Simulation summary

CsIMoO6 (Pna21) / r²SCAN / formation energy -1.51 eV per atom
BrCl2Ge2La3 (C2/m), no spin / r2SCAN+rVV10 / formation energy -1.82 eV per atom
AgBrSb2Se3 (C2/m) / r2SCAN+rVV10 / formation energy -0.29 eV per atom
GaGeY (I41md) / r2SCAN+rVV10, from the optical spectrum / plasma energy of the free electrons 2.69 eV
B4Cs2O7 (P-1) / r2SCAN+rVV10 / volume 14.7 Å³ per atom
AlMg (P4/nmm) / GGA-PBEsol / resistivity at 300 K 4.7 μΩ cm [lab value: AlMg (phase not stated): resistivity = 38 μΩ cm]
Hf3Nb2Si3 (P63/mcm) / r²SCAN / density 9.59 g/cm³ / cohesive energy 6.56 eV/atom / states at Fermi level 0.539 per eV per atom
FePSc (Pnma) / r²SCAN / density 5.05 g/cm³ / cohesive energy 5.09 eV/atom / states at Fermi level 0.193 per eV per atom
B4HOs4 (P-3m1) / r²SCAN / depth of absorption at 30.4 nm by TDDFT 22.1 nm / depth of absorption at 58.4 nm by TDDFT 4.6 nm / reflectance at 30.4 nm by TDDFT 1.74 % / reflectance at 58.4 nm by TDDFT 41.9 %
AuK2NbO4 (Amm2) / r²SCAN (remark: without LO-TO splitting) / highest zone-center phonon frequency 823 cm⁻¹
MgPo (Fm-3m), temperature: 300 / Boltzmann equation in PET-MAD, on a structure that the potential relaxed and DFT didn't / mean width of the phonons, as a share of their frequency, at 300 K by the Boltzmann equation in a learned potential 14.1 %
α-MnS (Fm-3m) / r²SCAN / density-of-states mass of the electrons 4.13 mₑ / electron mass in the lightest direction 1.53 mₑ / electron mass in the heaviest direction 1.53 mₑ / electrons' distance to the next band at their edge 0.86 eV / density-of-states mass of the holes 0.89 mₑ / hole mass in the lightest direction 0.44 mₑ